[CHGNet 0.3.0 (machine-learned potential)] rhombohedral InPNi₂O₆ (R3): volume = 10 Å^3/atom
[r2SCAN+D3(BJ)] trigonal TaNbS₂Se₂ (P3m1): volume = 21 Å^3/atom